Calculated properties

Calculations on gaseous VOI3 with PBE0-D3(BJ) yield a d_V-O (central atom-ligand bond) of 1.539 Å, a d_V-I (central atom-ligand bond) of 2.490 Å, an IAO partial charge of the central V atom of 0.97 e and a Q_Bader of the central V of 1.73 e.
Calculations on gaseous V(O)Me⁻ (quartet, anion of: methyloxovanadium) with ωB97X-D3(BJ) yield an interatomic distance d(V-O) of 1.625 Å, an interatomic distance d(V-C) of 2.169 Å and a C-V-O bond angle of 129 degrees.
Calculations on gaseous VOF3⁺ (doublet, cation of: trifluorooxovanadium) with ωB97X-D3(BJ) yield an interatomic distance d(V-O) of 1.719 Å, a V–F distance (center to ligand) of 1.650 Å, a minimum bond angle θ(F–V–F) of 108 degrees, a θ_max(F–V–F) of 114 degrees, a smallest F–V–O valence angle of 106 degrees and a largest ∠F–V–O of 109 degrees.
With ωB97X-D3(BJ), we obtain for gaseous V(OMe)4 (name: tetramethoxovanadium) a V–O distance (center to ligand) of 1.772 Å, a minimum bond angle θ(O–V–O) of 107 degrees and a θ_max(O–V–O) of 111 degrees.
Calculations on gaseous V(O)H (name: hydridooxovanadium) with ωB97X-D3(BJ) yield an interatomic distance d(V-O) of 1.565 Å, an interatomic distance d(V-H) of 1.733 Å and a H-V-O bond angle of 124 degrees.
With ωB97X-D3(BJ), we obtain for gaseous VOF3⁻ (doublet, anion of: trifluorooxovanadium) an interatomic distance d(V-O) of 1.588 Å, a V–F distance (center to ligand) of 1.831 Å, a minimum bond angle θ(F–V–F) of 102 degrees, a θ_max(F–V–F) of 108 degrees, a smallest F–V–O valence angle of 107 degrees and a largest ∠F–V–O of 118 degrees.
With B3LYP-D4/C-PCM, we obtain for the intermediate in the aqueous cleavage of the V-O bond of VO(OH)2-OVO(OH)2 (a cluster model of V2O5) by HF (3 further explicit waters, etchant at 1 mol/L, a path on which the metal first binds the new group; at this point: with the bond whole and a new group other than water on the metal) a d(V–O) for the bond to the leaving group of 1.818 Å, a length of the new V-F bond of 1.791 Å and a ∠(new bond, bond to LG) of 110 degrees.
With B3LYP-D4/C-PCM, we obtain for the second transition state for V–O bond cleavage by aqueous F⁻ in the V2O5 cluster model VO(OH)2-OVO(OH)2 (3 further explicit waters, etchant at 1 mol/L, a path on which the metal first binds the new group; at this point: 2 H transfers) a d(V–O) for the bond to the leaving group of 1.855 Å and a modulus of the imaginary frequency ωi of 368 cm-1.
With B3LYP-D4/C-PCM, we obtain for the first transition state in the aqueous cleavage of the V-O bond of VO(OH)2-OVO(OH)2 (a cluster model of V2O5) by H2O2 (keeping its O-O bond) (3 further explicit waters, etchant at 1 mol/L, a path on which the metal first binds the new group; at this point: V-O forms) a d(V–O) for the bond to the leaving group of 1.847 Å, a modulus of the imaginary frequency ωi of 71 cm-1, a V-O distance (forming bond) of 2.838 Å and an angle between the forming bond and the leaving-group bond of 72 degrees.
With ωB97X-D3(BJ), we obtain for gaseous V(OiPr)2⁻ (triplet, anion of: diisopropoxovanadium) a V–O distance (center to ligand) of 1.808 Å and an oxygen–vanadium–oxygen angle of 179 degrees.